DFT results

Ga1 Ni2 Sb1 Zr2 (space group I4̄2d, #122) / DFT-LDA / computed band-gap energy 0.6 eV
Cd1 Pb3 Se6 Sn2 (space group P1, #1), neutral missing selenium atom (VSe) (next to 2 Cd, 2 Pb and 2 Sn), supercell size: 24 atoms, reference: pure elements / DFT-LDA (remark: doubtful: it includes the strain energy of another functional's geometry) / formation energy 2.0 eV
Ba2 Ge3 Mg6 (space group P31m, #157), neutral missing barium atom (VBa), 33-atom supercell / optB88-vdW / near-Fermi-level density of states (DOS, window half-width ≈ 0.4 eV) 0.352 states/eV per atom
Al1 Mo4 W1 (space group P1̄, #2) / EAM (force field) / mean atomic volume 16 A^3/atom
Mo2CSi (space group P-6m2), (11-20) surface, 4.4 Å film / GGA-PBEsol / work function 4.2 eV
Al1 Mg1 Zr1 (space group P6̄2m, #189), (101̄0) facet, slab thickness = 20.4 Å / GGA-PBEsol / near-Fermi-level density of states (DOS, window half-width ≈ 0.2 eV) 0.720 states/eV per atom
Cd1 Cl3 Fr1 (space group Pm3̄m, #221), substitutional zinc on the cadmium site (ZnCd), 1 out of 8 / HSE06 hybrid DFT / computed largest energy gap near the Fermi level 3.069 eV / computed gap between the highest occupied and lowest unoccupied levels 3.069 eV
HfTiN (space group P3m1), neutral Ti-on-Hf antisite, 27-atom cell, from the pure elements / PET-MAD-S 1.6 (machine-learned potential) / formation energy -0.2 eV
Nb1 O4 Ti1 (space group Pmma, #51), neutral missing oxygen atom (VO) (next to 3 Ti), 24-atom supercell / PBEsol+DMFT / largest local d moment surviving at long times in the paramagnet 0.426 μB / max. instantaneous d moment 1.469 μB
Co1 Ni1 Ru1 (space group C2/m, #12), (100) facet, slab thickness = 5.2 Å / HISS (remark: doubtful: it includes the strain energy of another functional's geometry) / specific surface energy 1.8 J/m^2
Cu2 S3 Si1, (010) surface slab, film thickness ~11 Å, plane indexed on the ordered lattice, Se replacing the outermost S atoms / GGA-PBEsol / avg. NN distance rNN 2.164 Å / vertical distance between the top and bottom atoms 9.513 Å / dNN between a substituted site and the rest of the film 2.224 Å
BaY4In5 (space group P4/mmm), (110) surface, 8.0 Å film / r²SCAN+SOC / specific surface energy 0.8 J/m^2
Cu4 La3 O2 P4 (space group I4/mmm, #139) / HSE06 hybrid DFT (remark: doubtful) / near-Fermi-level density of states (DOS, window half-width ≈ 0.4 eV) 0.198 states/eV per atom
Fr2 Se2 Zn1 (space group Ibam, #72), neutral francium interstitial (Frᵢ), 30-atom supercell / r²SCAN+D3(BJ)-ATM / computed largest energy gap near the Fermi level 2.168 eV / computed gap between the highest occupied and lowest unoccupied levels 0.000 eV
As1 Sc4 Te4 (space group C2/m, #12), (010) facet, slab thickness = 4.0 Å / HSE06 hybrid DFT (remark: doubtful: it includes the strain energy of another functional's geometry) / specific surface energy 0.6 J/m^2
Co1 Cu1 Sn4 (space group R3̄m, #166), (112̄0) facet, slab thickness = 8.8 Å / GGA-PBEsol (remark: doubtful) / near-Fermi-level density of states (DOS, window half-width ≈ 0.2 eV) 0.417 states/eV per atom
Fe1 Nb2 S6 (space group C2/m, #12) / r²SCAN+rVV10 / near-Fermi-level density of states (DOS, window half-width ≈ 0.4 eV) 0.241 states/eV per atom / spin polarisation near the Fermi level -21.12 % / maximum local spin moment 2.547 μB
BeCN2 (space group I-4m2), (100) surface, 14.8 Å film / PET-MAD-S 1.6 (machine-learned potential) / specific surface energy 0.4 J/m^2
orthorhombic inverse perovskite Sr₃SiO, (100) facet, slab thickness = 10.6 Å / GGA-PBEsol / IP 1.9 eV
Ag3 Mg4 (space group I4/mmm, #139) / HSE06 hybrid DFT (remark: doubtful: it includes the strain energy of another functional's geometry) / ΔEf -0.2 eV per atom
BaZn2Al5 (space group Immm), (100) surface, 8.5 Å film / HSE06 hybrid DFT (remark: doubtful: it includes the strain energy of another functional's geometry) / specific surface energy 0.7 J/m^2
LaPtNiAl (space group R3m) / HSE06 hybrid DFT / near-Fermi-level density of states (DOS, window half-width ≈ 0.4 eV) 0.467 states/eV per atom
Au4 Ga1 Ge3 La2 (space group C222, #21), substitutional silicon on the germanium site (SiGe) (4-fold site), 1 out of 9 / r2SCAN meta-GGA / near-Fermi-level density of states (DOS, window half-width ≈ 0.4 eV) 0.343 states/eV per atom
Al1 Mg1 Sc1 Y1 (space group F4̄3m, #216), neutral missing magnesium atom (VMg), 32-atom supercell / GGA-PBEsol / near-Fermi-level density of states (DOS, window half-width ≈ 0.4 eV) 0.724 states/eV per atom